1. KBi3O5 (Pc): DFT-PBEsol volume 18 Å3/atom
2. NbFe2Ni8Ga5 (#123): DFT-r2SCAN volume 12 Å3/atom